r2SCAN+rVV10 gives H2O on H-covered Ru(0001) (θ_H = 1 ML, fcc hollows) (adsorbed as the whole molecule, 0.99 per square nanometre) (remark: not checked against measurements) a ΔE_ads (negative means binding) of -0.18 eV. RPBE//r2SCAN+rVV10 gives the reaction Hf(NMe2)2* + 2 F* → Hf vacancy + HfF2(NMe2)2(g) at a top Hf atom (originally bonded to 5 F and 1 O) on amorphous HfO2 with 6.7 F/nm² (1.19 nm^2 surface supercell) (remark: not checked against measurements; one patch of a glass that a learned potential made; the surface is metastable, as it has a lower form) a desorption energy (E_des) of the etch product of 1.40 eV. RPBE//rev-vdW-DF2 predicts that CH2NH2* ⟶ CH2NH* + H* at the Al-terminated (110) facet of γ-phase TiAl (remark: not checked against measurements) has a reaction energy relative to isolated adsorbed species, without coadsorbate interactions of 0.11 eV. optB88-vdW//rev-vdW-DF2 predicts that breakdown of AlH(CH3) already adsorbed on Al/Ni-terminated NiAl(110) into AlH* and CH3* (remark: this method puts whole depositions too far uphill) has a reaction energy relative to isolated adsorbed species, without coadsorbate interactions of 0.87 eV. HSE06 on r2SCAN geometries gives an O atom (bonded to 4 In; 2.96 Å from the defect) at an O vacancy holding two H (charge 0; as two H on metals; the missing O was bonded to 4 In and 1 Zn; nearest metals Zn at 1.7 Å, In at 2.4 Å, In at 2.6 Å, In at 2.7 Å and In at 2.7 Å) in amorphous ternary oxide containing indium and zinc in a mole ratio of 5 to 1 (remark: such values missed their lab check; a learned potential made the glass) a ¹⁷O quadrupole coupling C_Q (eQV_zz/h) of -1.96 MHz. CCSD(T)//ωB97X-D3(BJ) predicts that the gas-phase dissociative ionization e⁻ + BiOCl → BiO⁺ + Cl + 2 e⁻ (remark: not checked against measurements) has a thermochemical onset at 0 K of 10.86 eV. transition-state theory on r2SCAN+rVV10 predicts that the reaction MoOF4 → MoF4* + O* (with further changes of bonds) on bare C54 TiSi2(001) surface (A = 1.57 nm², P = 10 Pa) (remark: this method missed its lab check on sticking probabilities; a higher saddle may lie on the way; a lower path may exist; a lower, reacted state exists; a structure isn't fully relaxed; other bonds change too; the slab has a lower form; with estimated vibrations) has a log10(r_net / s⁻¹) per site at 150 °C, competing reactions neglected of 4.3, a log10(r_net / s⁻¹) per site at 250 °C, competing reactions neglected of 4.2, a log10(r_net / s⁻¹) per site at 350 °C, competing reactions neglected of 4.2 and a log10(r_net / s⁻¹) per site at 450 °C, competing reactions neglected of 4.2. HSE06 on r2SCAN geometries predicts that a Zn atom (bonded to 5 O; 3.80 Å from the defect) at interstitial H (charge -1; as H on metal; nearest metals Zn at 1.7 Å, Zn at 2.1 Å, Ga at 2.5 Å, In at 3.2 Å and Zn at 3.4 Å) in amorphous mixed oxide of indium, gallium and zinc in the atomic proportions 1:3:2 (remark: such values missed their lab check; a learned potential made the glass; usually not the lowest form at this charge) has a C_Q(⁶⁷Zn) of -21.9 MHz.